CCSD(T)//ωB97X-D3(BJ) run on the gas-phase dissociative ionization e⁻ + Si(NH3) → Si⁺ + NH3 + 2 e⁻ (remark: not checked against measurements) finished: thermochemical threshold energy at 0 K = 9.03 eV
CCSD(T)//ωB97X-D3(BJ) run on electron-impact ion-pair formation from gas-phase Al(SiH₃)Cl giving Al(SiH₃)⁺ and Cl⁻ (remark: not checked against measurements) finished: thermochemical threshold energy at 0 K = 7.66 eV